ε-Ag₃Sn, +0.75% uniaxial strain parallel to [010] / DFT (r2SCAN) / density: 9.732 g/cm³ / mean distance to the nearest neighbour: 2.953 Å / shortest distance from Ag to its first shell of neighbours: 2.945 Å / longest distance from Ag to its first shell of neighbours: 3.042 Å / mean transverse strain: -0.266 %; vs observed: unstrained Ag3Sn (Cu3Ti type (oP8), Pmmn): density = 9.93 g/cm³
FePb₂ (space group Fmmm) / DFT-PBEsol / density: 12.36 g/cm³ / mean distance to the nearest neighbour: 2.835 Å / lattice constant a: 5.448 Å / lattice constant b: 9.611 Å / lattice constant c: 9.655 Å / mean distance from the Pb site to its 15 nearest neighbours: 3.306 Å
BeZn₃Se₃Te (space group Pmm2) / hybrid DFT (HSE06) / density: 5.164 g/cm³ / mean distance to the nearest neighbour: 2.427 Å / lattice constant a: 4.004 Å / lattice constant b: 4.005 Å / lattice constant c: 11.42 Å / mean distance from the Be site to its 4 nearest neighbours: 2.316 Å
CaYCo2Ge2 (space group P-3m1) / DFT-PBEsol / density: 5.978 g/cm³ / mean distance to the nearest neighbour: 2.565 Å / lattice constant a: 4.076 Å / lattice constant c: 7.569 Å / mean distance from the Co site to its 3 nearest neighbours: 2.357 Å